First-principles data

- the gas-phase dissociative ionization e⁻ + BH(NMe3) → B(NMe3) + H⁺ + 2 e⁻: PBE0-D3(BJ)//ωB97X-D3(BJ) (remark: not checked against measurements; a ground state's spin is unsure) thermochemical threshold E_th(0 K) 17.10 eV
- the third transition state in the aqueous cleavage of the Si-O bond of Si(OH)3-OH by H3PO4, 3 further explicit waters, etchant at 1 mol/L, associative path; at this point: Si-O breaks: ωB97M-V/SMD//B3LYP-D4 Si–O(leaving group) Wiberg bond index 0.20, IAO partial charge of the central Si 1.91 e, IAO partial charge of the leaving oxygen atom -0.74 e
- non-crystalline Ga-Zn oxide of metal composition Ga:Zn = 5:1, Ga atom (bonded to 5 O; to 4 O without the defect; 3.53 Å from the defect) at an O vacancy holding two H (charge 0; as two H on metals; the missing O was bonded to 3 Ga; nearest metals Ga at 1.6 Å, Ga at 2.0 Å, Ga at 2.1 Å, Ga at 3.5 Å and Ga at 3.5 Å): r2SCAN (remark: such values missed their lab check; a learned potential made the glass; the sign means little, as η is near 1) C_Q(⁷¹Ga) 6.1 MHz, quadrupolar asymmetry parameter η_Q 0.93
- freestanding (110)-oriented tetragonal ZrO2 (P42/nmc) thin film with a thickness of 6 cation layers, indexed with a = 3.6 Å, b = 3.6 Å, c = 5.2 Å, coverage of 4 H2O per 26 Å² on each surface: HSE06 on r2SCAN+rVV10 geometries (remark: the same calculation in r2SCAN+rVV10 missed its lab check) surface energy σ (mean of both faces, relative to the crystal and free H2O at 0 K) -0.77 J/m², E_ads per H2O on the clean slab (negative if exothermic) -1.054 eV
- InN (0001) surface, 2×2, In adatoms, otherwise adsorbate-free, reaction H2(g) → H* + H* (dissociative adsorption; H goes to the In adatom and H to the In rest atom) at an adatom and the nearest rest atom (bare In and bare In), cell cross-section 1.30 nm² parallel to the surface: r2SCAN+rVV10 TS bond distance H-In, shorter of the two bonds formed in the reaction 1.90 Å, TS bond distance H-In, longer of the two bonds formed in the reaction 2.18 Å, TS bond length of the H–H bond that is cleaved 1.14 Å, ν_i(TS), lower bound 1098 cm⁻¹
- atomic bromine on the aluminum-terminated (110) face of γ-TiAl: optB88-vdW//rev-vdW-DF2 (remark: the same calculation in rev-vdW-DF2 missed its lab check) E_ad (negative = bound) -3.13 eV, E_f (vs. HBr(g), H2(g)) -1.51 eV
- non-crystalline In-Zn oxide of metal composition In:Zn = 1:5, Zn atom (neighbours O at 1.93, 1.96, 1.97 and 2.02 Å; nearest metal Zn at 2.97 Å; 2.41 Å from the defect) at interstitial H (charge 0; as H on metal; nearest metals Zn at 1.7 Å, Zn at 1.7 Å, Zn at 2.4 Å, Zn at 2.5 Å and Zn at 2.9 Å): HSE06 on r2SCAN geometries (remark: a learned potential made the glass; the structure isn't a minimum in HSE06; the isotropic part lacks core polarization; this form is never the stable one in HSE06) Fermi contact term a_iso for ⁶⁷Zn -11.0 MHz, ⁶⁷Zn hyperfine principal value (smallest in magnitude) -10.1 MHz, principal ⁶⁷Zn hyperfine coupling constant of intermediate magnitude -10.6 MHz, principal ⁶⁷Zn hyperfine coupling constant of largest magnitude -12.2 MHz
- Ti(HBr)(NH) adsorbed on TiN(100) exposing both N and Ti atoms: rev-vdW-DF2 r(N–H) within the adsorbate 1.02 Å
- bare buckled-dimer Si(100)-p(2×2) + Cl (8.5 nm⁻²), recoil ejection of SiCl3 from the surface, single trajectory, recoil energy 3.378 eV, whole SiCl3 group kicked along the outward surface normal, 1 Si–Si bond to the surface, group's Si atom 1.35 Å below the topmost atom, 1.18 nm² cell, 0 K: r2SCAN molecular dynamics (remark: may be off, as the trajectory didn't conserve energy well) F_restoring on SiCl3 at t = 23.68 fs 1.70 eV/Å, F_restoring on SiCl3 at t = 51.5 fs 1.90 eV/Å, F_restoring on SiCl3 at t = 87.27 fs 1.98 eV/Å, F_restoring on SiCl3 at t = 158.82 fs 0.73 eV/Å, F_restoring on SiCl3 at t = 425.12 fs -0.11 eV/Å
- isolated Mg⁰–W⁰ atom pair, lowest-energy state found, separate α and β spatial orbitals: scalar-relativistic LDA (remark: unlike r2SCAN's) number of unpaired electrons (n_α − n_β) at r = 0.5 Å 2, number of unpaired electrons (n_α − n_β) at r = 1.8 Å 4
- amorphous InGaZnO4, O atom (bonded to 2 In and 1 Ga; 3.06 Å from the defect) at interstitial H (charge +1; as a hydroxyl; nearest metals In at 2.4 Å, In at 2.6 Å, Ga at 2.9 Å, In at 3.0 Å and Ga at 3.1 Å): r2SCAN (remark: not checked against measurements; a learned potential made the glass; without the cell's charged background, about 0.2 eV higher per unit of positive charge; with the core hole its sign may differ) O 1s binding energy shift without final-state effects, relative to the O average in the defect-free film -0.31 eV, change in the atom's initial-state O 1s binding energy on introducing the defect 0.04 eV
- PH3 adsorbed on IrAl(110) exposing both Al and Ir atoms: detailed balance with unit sticking on r2SCAN+rVV10//rev-vdW-DF2 (remark: the same calculation in rev-vdW-DF2 missed its lab check on binding energies) log10 of the thermal desorption rate constant k_des in s⁻¹ at 200 °C -5.2, log10 of the thermal desorption rate constant k_des in s⁻¹ at 300 °C -1.6, log10 of the thermal desorption rate constant k_des in s⁻¹ at 400 °C 0.9
- α-quartz SiO2, C substituting for O complexed with As substituting for Si, charge 0, spin 1/2, about C1 symmetry, nucleus: Si with 3 O at 1.60 to 1.63 Å and 1 C at 1.85 Å, 1.85 Å from the atom with the most spin: r2SCAN on HSE06 geometries Voronoi spin population of the atom 0.021 electrons
- reaction Si3H8* → SiH3SiH2* + SiH3* on Mo/Si-terminated tetragonal MoSi2(110): r2SCAN+rVV10//rev-vdW-DF2 (remark: the same calculation in rev-vdW-DF2 missed its lab check; an adsorbate has partly split; it probably has a faster way to split) energy barrier for the surface reaction from the adsorbed initial state 0.14 eV
- amorphous In-Ga-Zn oxide (In:Ga:Zn = 3:1:2), In atom (bonded to 6 O; 2.29 Å from the defect) at an O vacancy (charge +2; the missing O was bonded to 2 In and 1 Zn; nearest metals Zn at 2.0 Å, In at 2.3 Å, In at 2.6 Å, Ga at 3.2 Å and Zn at 3.3 Å): r2SCAN (remark: such values missed their lab check, which had only other elements; a learned potential made the glass; the sign means little, as η is near 1) ¹¹⁵In nuclear quadrupole coupling constant (C_Q) 169 MHz, quadrupolar asymmetry parameter η_Q 0.91
- rutile TiO2 with 2 Al for Ti and 1 O vacancy in 8 formula units, lowest arrangement found, (101) film clamped to the lattice of SnO2, space group P1: PBEsol (remark: not checked against measurements) softest optical mode frequency at Γ (23 atoms per cell, LO-TO splitting not included) 64 cm⁻¹, ω_max(Γ) (optical modes, 23-atom cell, no LO-TO splitting) 839 cm⁻¹
- the aqueous cleavage of the Si-N bond of Si(NH2)3-NH2 (a cluster model of silicon nitride) by water (helped by H2SO4), 3 further explicit waters, etchant at 1 mol/L, its parts already together, associative path: r2SCAN-D4/SMD//B3LYP-D4 (remark: this method missed its lab check; the change with temperature is unreliable; ωB97M-V's Si-N barriers are far below those from measured etch rates) log10(k_Eyring/s⁻¹) per bond at 80 °C with 1 mol/L pre-associated etchant 6.2, log10(k_Eyring/s⁻¹) per bond at 160 °C with 1 mol/L pre-associated etchant 7.6
- CH3CH2CH2CH3* → CH3CH2CH2CH2* + H* on the Al-terminated Al3Ti(110) surface: RPBE//rev-vdW-DF2 apparent activation barrier, referenced to the gas-phase reactant 2.03 eV
- cyclo-CH2CH2CH2CH2CH2_ads at the Co/Si-terminated CoSi(100) surface: RPBE//rev-vdW-DF2 (remark: the same calculation in rev-vdW-DF2 missed its lab check) E_ad (negative = bound) 0.21 eV, E_f (vs. CH4(g), H2(g)) 4.31 eV
- TiCl4 adsorbed on aminated monoclinic HfO2(001), with 3.8 bridging NH2 and 3.8 bridging OH per nm², coverage 0.95 per nm², intact: RPBE-D3//r2SCAN+rVV10 (remark: not checked against measurements; the surface is metastable, as it has a lower form) energy of adsorption, negative when adsorption is favorable -1.47 eV
- aqueous cleavage of the Si-O bond of Si(OH)3-OGe(OH)3 (a cluster model of SiGe's oxide) by water (helped by H3PO4), 3 extra explicit H2O, [etchant] = 1 M, associative pathway: ωB97M-V/SMD//B3LYP-D4 (remark: this method missed its lab check) electronic complexation energy (reactant complex minus separated reactants) -66.6 kJ mol⁻¹, electronic energy of transition state 1 (silicon–oxygen bond formation) referenced to the infinitely separated reactants -25.0 kJ mol⁻¹, electronic energy change from the separated reactants to the first intermediate (adduct) -29.2 kJ mol⁻¹, electronic energy of the second transition state (2 hydrogen transfers) with respect to the isolated reactants -1.2 kJ mol⁻¹, ΔE_el(separated reactants → adduct IM2) -10.9 kJ mol⁻¹, TS3 electronic energy (H transfer, vs. free reactants) -1.8 kJ mol⁻¹
- Al in Fm-3m, cubic, substitutional V on the Al site at the (111) intrinsic stacking fault: r2SCAN m_V at the fault-plane nearest site 1.60 Bohr magnetons, magnetic moment of V far from the fault 1.63 Bohr magnetons
- V_O + 2 H near the a-Al2O3/a-In3GaZn2O8 interface, 0.4 angstroms inside the Al2O3 (amorphous) from interface 1: HSE06 (remark: one site in one model; a lower structure may be missing; not checked against measurements) −ΔE for the capture of 2 free H atoms, with q = +2 before and after capture 4.19 eV
- process AlH2(OH2)(g) + e⁻ → AlH(OH2)(g) + H⁺(g) + 2e⁻: r2SCAN-D4//ωB97X-D3(BJ) (remark: not checked against measurements; a structure keeps a stray imaginary mode) thermochemical threshold E_th(0 K) 16.15 eV
- bare anatase TiO2(101), C atom (in C5HF6O2; bonded to 3 F and C; one of 2 alike) of reacted hexafluoroacetylacetone (enol) (split into C5HF6O2 (on Ti) and H (on O)), coverage 0.86 per nm²: PBEsol ΔSCF on r2SCAN+rVV10 geometries (remark: its lab check passed, but had no case like this; other products may be lower) binding energy E_b of the carbon 1s level with respect to the vacuum level of the surface without adsorbates (calibrated to one measured line) 297.40 eV
- MgO in Fm-3m, interstitial H, charge +1, no free-carrier scattering, 1e20 defects/cm³, 300 K, relaxation-time approximation: PBEsol (partly with r2SCAN force constants) + T-matrix and Boltzmann transport (remark: the same calculation in r2SCAN missed its lab check on dopants that give free carriers; the defect's scattering is probably a little low) phonon frequency f_50 at 50% of the accumulated κ_ph 6.2 THz, phonon mean free path Λ corresponding to a normalized cumulative thermal conductivity of 50% 25 nm
- an intermediate of the gas-phase oxidative addition Ir(EtCp) + CH4 → IrH(EtCp)(CH3), triplet, with both the old and the new bonds: PBE0-D3(BJ)//ωB97X-D3(BJ) (remark: not checked against measurements; strong spin-orbit coupling is left out) enthalpy relative to the separated reactants at 298 K -78.3 kJ mol⁻¹
- S substituting for Ti at the metastable form of the coincidence interface of C54 TiSi2(001) with N-terminated wurtzite AlN(000-1), solute density one per 0.79 nm², 4:9 coincidence cell, 0.1° rotation, AlN strained by 2.5% and 1.9%, cell setting with a shortest and c longest: PBEsol (remark: the same calculation in r2SCAN missed its lab check; an idealized interface, with no sites tried inside the AlN; the clean interface may be only metastable; the fracture surfaces are metastable; the conductor would break within itself first) free-surface minus interface segregation energy per solute atom (Rice-Wang, negative = embrittling), with the solute on the TiSi2 fracture surface -1.22 eV
- polar orthorhombic (Pca21) Hf0.5Zr0.5O2 with Zn on 9.38% of the cation sites and compensating vacancies on 4.69% of the O sites, stress-free, one quasi-random Zr15Hf14Zn3O61 cell, single domain, axis 1 the long one and 3 along the polarization as counted from fluorite: LDA (remark: not checked against measurements; linear only in small strains) C44 66 GPa, C55 61 GPa, C66 88 GPa
- non-crystalline In-Zn oxide of metal composition In:Zn = 1:2, In atom (bonded to 5 O; 3.92 Å from the defect) at an O vacancy (charge 0; the missing O was bonded to 1 In and 3 Zn; nearest metals In at 1.9 Å, Zn at 2.0 Å, Zn at 2.5 Å, Zn at 2.6 Å and Zn at 3.3 Å): r2SCAN (remark: such values missed their lab check, which had only other elements; a learned potential made the glass; the structure isn't a minimum in HSE06; includes a lasting rearrangement of the glass; the sign means little, as η is near 1) ¹¹⁵In nuclear quadrupole coupling constant (C_Q) 170 MHz, quadrupolar asymmetry parameter η_Q 0.99
- a-SrTiO3, reaction Sr-O + H2O → Sr-OH + H-O of one molecule with one Sr-O bond, at one 2.59 Å bond picked as typical, with the attacked Sr bonded to 7 O, and the leaving O to 1 Ti and 3 Sr at angles of 106°, 110° and 118° to the bond, at the transition state: r2SCAN+rVV10 (remark: a learned potential made the glass; other bonds change too; the attacked bond doesn't fully break) partial-Hessian imaginary frequency (remaining host atoms fixed) 286 cm⁻¹, interatomic distance from the attacked Sr center to the leaving-group O 2.75 Å, separation between the Sr under attack and the incoming molecule's O 2.77 Å, interatomic distance between the reacting molecule's O and the migrating H 1.19 Å, distance between the leaving-group oxygen and the transferring hydrogen 1.24 Å
- reaction Al(acac)(CH3)2* → Al(acac)(CH3)* + CH3* on Co(0001), acac: acetylacetonate: r2SCAN+rVV10//rev-vdW-DF2 (remark: this method puts whole depositions too far uphill) energy change of the surface reaction, each species adsorbed on its own -0.50 eV